DFT results

r2SCAN meta-GGA gives rhombohedral YIr3(01-15) in R-3m, No. 166 an E_vac − EF of 4.22 eV.

r2SCAN meta-GGA predicts that hexagonal Nb5Ge3C(21-30) in P6_3/mcm, No. 193 has an E_vac − EF of 4.55 eV.

r2SCAN meta-GGA predicts that tetragonal MnAu4(231) in I4/m, No. 87 has an E_vac − EF of 4.83 eV.

r2SCAN meta-GGA gives the (310) surface of cubic W (wolfram) in Pm-3n, No. 223 an E_vac − EF of 4.50 eV. When W (Im-3m) is measured, the work function is 4.5 eV ((310) face, cold field emitter).